a single Ru adatom on Cu(100) under 3% of biaxial tension by transition-state theory on PBEsol with r2SCAN+rVV10's prefactor (remark: not checked against measurements; the adatom is metastable, as it's lower once it enters or rearranges the surface; the prefactor is assumed, and may be tenfold off) -> rate per path of the adatom exchange mechanism with a surface-layer atom at 25 °C 460000 s⁻¹, rate per path of the adatom exchange mechanism with a surface-layer atom at 100 °C 1.1e+07 s⁻¹, rate per path of the adatom exchange mechanism with a surface-layer atom at 250 °C 4.3e+08 s⁻¹, rate per path of the adatom exchange mechanism with a surface-layer atom at 400 °C 3.3e+09 s⁻¹
single Cu adatom on W(110) with 0.25 ML Ge substituted into the top layer by transition-state theory on RPBE with r2SCAN+rVV10's prefactor (remark: not checked against measurements; the added element's arrangement is assumed; the prefactor is assumed, and may be tenfold off) -> rate per path of the adatom exchange mechanism with a surface-layer atom at 25 °C 11000 s⁻¹, rate per path of the adatom exchange mechanism with a surface-layer atom at 100 °C 510000 s⁻¹, rate per path of the adatom exchange mechanism with a surface-layer atom at 250 °C 3.9e+07 s⁻¹, rate per path of the adatom exchange mechanism with a surface-layer atom at 400 °C 4.2e+08 s⁻¹
single W adatom on Mo(110) with 0.25 ML Co substituted into the top layer by transition-state theory on r2SCAN+rVV10 with PBEsol's prefactor (remark: not checked against measurements; the added element's arrangement is assumed; the prefactor is assumed, and may be tenfold off) -> rate per path of the adatom exchange mechanism with a surface-layer atom at 25 °C 3.5e-11 s⁻¹, rate per path of the adatom exchange mechanism with a surface-layer atom at 100 °C 1.4e-06 s⁻¹, rate per path of the adatom exchange mechanism with a surface-layer atom at 250 °C 0.24 s⁻¹, rate per path of the adatom exchange mechanism with a surface-layer atom at 400 °C 190 s⁻¹
single Ir adatom on the Ir(110) surface by transition-state theory on PBEsol (remark: the same calculation in r2SCAN+rVV10 missed its lab check on barriers; the prefactor is assumed, and may be tenfold off) -> rate per path of the adatom exchange mechanism with a surface-layer atom at 25 °C 1.2e-06 s⁻¹, rate per path of the adatom exchange mechanism with a surface-layer atom at 100 °C 0.0049 s⁻¹, rate per path of the adatom exchange mechanism with a surface-layer atom at 250 °C 62 s⁻¹, rate per path of the adatom exchange mechanism with a surface-layer atom at 400 °C 12000 s⁻¹
Rh monomer on a pseudomorphic Cu monolayer supported on Rh(111) by transition-state theory on r2SCAN+rVV10 with PBEsol's prefactor (remark: not checked against measurements; the slab's magnetism may be an artefact; the added element's arrangement is assumed; the prefactor is assumed, and may be tenfold off) -> rate per path of the adatom exchange mechanism with a surface-layer atom at 25 °C 3.1e+09 s⁻¹, rate per path of the adatom exchange mechanism with a surface-layer atom at 100 °C 1.2e+10 s⁻¹, rate per path of the adatom exchange mechanism with a surface-layer atom at 250 °C 6e+10 s⁻¹, rate per path of the adatom exchange mechanism with a surface-layer atom at 400 °C 1.4e+11 s⁻¹
Mo monomer on Al(110) by transition-state theory on RPBE with r2SCAN+rVV10's prefactor (remark: the same calculation in r2SCAN+rVV10 missed its lab check on barriers; the adatom is metastable, as it's lower once it enters or rearranges the surface; the prefactor is assumed, and may be tenfold off; only a scale, as the barrier is under 3 kT) -> rate per path of the adatom exchange mechanism with a surface-layer atom at 250 °C 3.1e+11 s⁻¹, rate per path of the adatom exchange mechanism with a surface-layer atom at 400 °C 5.8e+11 s⁻¹
single Ru adatom on Co(0001) with 0.25 ML Au substituted into the top layer by transition-state theory on RPBE (remark: not checked against measurements; the added element's arrangement is assumed; the prefactor is assumed, and may be tenfold off) -> rate per path of the adatom exchange mechanism with a surface-layer atom at 25 °C 3e-11 s⁻¹, rate per path of the adatom exchange mechanism with a surface-layer atom at 100 °C 1.2e-06 s⁻¹, rate per path of the adatom exchange mechanism with a surface-layer atom at 250 °C 0.22 s⁻¹, rate per path of the adatom exchange mechanism with a surface-layer atom at 400 °C 180 s⁻¹
a single Mo adatom on Ru(0001) with Au in a quarter of its top layer by transition-state theory on PBEsol with r2SCAN+rVV10's prefactor (remark: not checked against measurements; the added element's arrangement is assumed; the prefactor is assumed, and may be tenfold off) -> rate per path of the adatom exchange mechanism with a surface-layer atom at 25 °C 1.2e-26 s⁻¹, rate per path of the adatom exchange mechanism with a surface-layer atom at 100 °C 7e-19 s⁻¹, rate per path of the adatom exchange mechanism with a surface-layer atom at 250 °C 5e-10 s⁻¹, rate per path of the adatom exchange mechanism with a surface-layer atom at 400 °C 4e-05 s⁻¹
single Co adatom on Ta(110) with 0.25 ML Al substituted into the top layer by transition-state theory on RPBE with r2SCAN+rVV10's prefactor (remark: not checked against measurements; the added element's arrangement is assumed; the prefactor is assumed, and may be tenfold off) -> rate per path of the adatom exchange mechanism with a surface-layer atom at 25 °C 0.00039 s⁻¹, rate per path of the adatom exchange mechanism with a surface-layer atom at 100 °C 0.69 s⁻¹, rate per path of the adatom exchange mechanism with a surface-layer atom at 250 °C 3500 s⁻¹, rate per path of the adatom exchange mechanism with a surface-layer atom at 400 °C 400000 s⁻¹
a single Al adatom on Au(111) by transition-state theory on PBEsol with r2SCAN+rVV10's prefactor (remark: the same calculation in r2SCAN+rVV10 missed its lab check on barriers; the prefactor is assumed, and may be tenfold off) -> rate per path of the adatom exchange mechanism with a surface-layer atom at 25 °C 1.4e+07 s⁻¹, rate per path of the adatom exchange mechanism with a surface-layer atom at 100 °C 1.7e+08 s⁻¹, rate per path of the adatom exchange mechanism with a surface-layer atom at 250 °C 3e+09 s⁻¹, rate per path of the adatom exchange mechanism with a surface-layer atom at 400 °C 1.5e+10 s⁻¹
Mo monomer on Ag(110) by transition-state theory on PBEsol with r2SCAN+rVV10's prefactor (remark: the same calculation in r2SCAN+rVV10 missed its lab check on barriers; the adatom is metastable, as it's lower once it enters or rearranges the surface; the prefactor is assumed, and may be tenfold off) -> rate per path of the adatom exchange mechanism with a surface-layer atom at 25 °C 2e+09 s⁻¹, rate per path of the adatom exchange mechanism with a surface-layer atom at 100 °C 8.7e+09 s⁻¹, rate per path of the adatom exchange mechanism with a surface-layer atom at 250 °C 4.7e+10 s⁻¹, rate per path of the adatom exchange mechanism with a surface-layer atom at 400 °C 1.2e+11 s⁻¹